Calculated properties

We ran r2SCAN+rVV10 on 2H-MoS2 (P63/mmc) substitutionally doped with rhenium to 7.7×10²⁰ cm⁻³ (4.17% of the molybdenum sites) (bulk layered crystal, ordered array of neutral dopants, lattice fixed at undoped r2SCAN+rVV10, site symmetry -6m2) (remark: not checked against measurements) and found that its average Re nearest-neighbor distance is 2.386 angstrom, its displacement of the Re atom from its ideal lattice site is 0.00 angstrom and its average first-shell distance around the replaced atom in the undoped lattice is 2.405 angstrom.